DFT results

The point defect P_Te (next to 2 V and 1 Zr) in a sheet of Zr2VS4Te2 (1/6 substitution) was studied in DFT-HSE06 (remark: doubtful: the k-mesh, or the interpolation on it, may be too coarse), where its WF equals 5.81 eV.

The (010) surface of IrTe5 [C2/m] (8.1 Å film) was studied in DFT-r2SCAN, where its WF equals 4.92 eV.